Calculated properties

Calculations on a neutral Sn antisite on the Si site (Sn<sub>Si</sub>) (next to 1 Ge and 3 Sn) in Sn<sub>2</sub>Ge<sub>3</sub>Si<sub>3</sub> (space group No. 6) (32-atom supercell, referenced to the pure elements) with GGA-PBE yield a formation energy E<sub>f</sub> of 0.36 eV.
With PET-MAD-S 1.6 (machine-learned potential), we obtain for a neutral Cu vacancy (site 2 of 2) in Cu2GaAlSe4 (space group I-4) (40-atom cell, from the pure elements) a formation energy E<sub>f</sub> of 0.13 eV.
Calculations on a neutral Zn-site vacancy (V<sub>Zn</sub>) (site 3 of 3) in Mg<sub>2</sub>CdZn<sub>3</sub>S<sub>6</sub> (space group No. 156) (36-atom supercell, referenced to the pure elements) with PET-OMat-S (machine-learned potential) yield a formation energy E<sub>f</sub> of 3.85 eV.
Calculations on a neutral Se antisite on the S site (Se<sub>S</sub>) (next to 1 Cd and 3 Hg) in Cd<sub>4</sub>Hg<sub>2</sub>S<sub>3</sub>Se<sub>3</sub> (space group No. 156) (36-atom supercell, referenced to the pure elements) with r²SCAN yield a formation energy E<sub>f</sub> of -0.04 eV.